First-principles data

Calculations on a sheet of In3GaSe4 in Pm (1 layer) with PBE+D3 yield an average electron effective mass of 0.18 m_e.
Calculations on Mg3Sb2 in #224 with PBEsol yield an average electron effective mass of 0.22 m_e.
With r²SCAN+D3(BJ)-ATM, we obtain for Sc3In3Ga2BAl3N12 in #143 an average electron effective mass of 0.25 m_e.
Calculations on a two-dimensional crystal of ordered In0.5Ga0.5S in #186 (1 layer) with rVV10 yield an average electron effective mass of 0.21 m_e.
With PBE, we obtain for Hf2ZrSnO8 in #6 an average electron effective mass of 0.46 m_e.
Calculations on a two-dimensional crystal of GaTe in #160 (2 layers) with PBE+D3(BJ) yield an average electron effective mass of 0.27 m_e.
Calculations on a sheet of 1T-HfS2 in P-3m1 (1 layer) with r2SCAN yield an average electron effective mass of 0.45 m_e.
Calculations on α-MoO3 with GLLB-SC yield an average electron effective mass of 1.19 m_e.
Calculations on In2B3N5 in #44 with PBEsol yield an average electron effective mass of 0.38 m_e.
With PBE+D3(BJ), we obtain for La8O4Se3S5 in #1 (remark: doubtful) an average electron effective mass of 1.34 m_e.
With PBE, we obtain for InAl2N3 in #8 an average electron effective mass of 0.23 m_e.
Calculations on a two-dimensional crystal of BN in #42 (2 layers) with LDA yield an average electron effective mass of 0.44 m_e.
Calculations on Bi2SSeTe in #160 with PBE+D3 (remark: doubtful: the gap is so narrow that the bands may be inverted) yield an average electron effective mass of 0.14 m_e.
Calculations on SnSeS in #1 with PBE+D3(BJ) (remark: doubtful) yield an average electron effective mass of 0.32 m_e.
Calculations on MgCdZn2O4 in Cm with PBE+D3(BJ) yield an average electron effective mass of 0.17 m_e.
With LDA, we obtain for ordered Sc2Mg0.5Zn0.5O4 in #216 an average electron effective mass of 0.60 m_e.
With GLLB-SC, we obtain for WSSe in #164 an average electron effective mass of 0.51 m_e.
Calculations on Cs2AgInBrCl5 in #107 with PBEsol yield an average electron effective mass of 0.24 m_e.
With PBE, we obtain for ordered GaAlSi0.5Ge0.5O5 in #1 an average electron effective mass of 0.38 m_e.
Calculations on beta-quartz SiO2 with TASK yield an average electron effective mass of 0.54 m_e. As measured, SiO2 (amorphous) has an electron mass of 0.5 m_e (film, tunnelling effective mass, thermally grown thin oxide, Fowler-Nordheim tunnelling).
With PBEsol, we obtain for Na3AgO in #221 (remark: doubtful: the gap is so narrow that the bands may be inverted) an average electron effective mass of 0.18 m_e.
Calculations on a two-dimensional crystal of delta-GaSe in #186 (2 layers) with r²SCAN+D4 yield an average electron effective mass of 0.16 m_e.
With PBE, we obtain for Cd3F2Br4 in #139 an average electron effective mass of 0.26 m_e.
Calculations on a two-dimensional crystal of ordered Sn0.5Ge0.5Se0.25Te0.75 in #6 (1 layer) with rev-vdW-DF2 yield an average electron effective mass of 0.29 m_e.